Calculated properties

We ran r²SCAN ΔSCF on a missing Te atom complexed with a H interstitial in zinc-blende CdTe (charge +1, atom: Te with 4 Cd at 2.76 to 2.87 Å, 4.7 Å from the defect) (remark: such values missed their lab check, which had only other elements) and found that its core-level Te 3d binding-energy shift (relative to the perfect crystal) is 0.37 eV, its initial-state part of the Te 3d shift (relative to the perfect crystal) is 0.36 eV and its final-state (screening) part of the Te 3d shift (relative to the perfect crystal) is 0.01 eV.
We ran PBEsol ΔSCF on r²SCAN geometries on a N-for-As substitution complexed with a Te-for-As substitution in cubic GaAs (charge +1, atom: Te with 4 Ga at 2.67 to 2.74 Å, part of the defect) (remark: such values missed their lab check, which had only other elements; one k-point can split like atoms by about 0.3 eV) and found that its core-level Te 3d binding-energy shift (relative to Te on As's site at charge +1) is -0.05 eV.
When a Te-for-As substitution complexed with a missing As atom in CuAu-type InGaAs2 (In and Ga in alternate (001) planes (the real alloy is mostly random), charge 0, atom: Te with 2 Ga at 2.70 Å and 2 In at 2.81 to 3.43 Å, part of the defect) is calculated with HSE06 ΔSCF on r²SCAN geometries (remark: such values missed their lab check, which had only other elements; one k-point can split like atoms by about 0.3 eV), the core-level Te 3d binding-energy shift (relative to Te on As's site at charge +1) is -0.58 eV.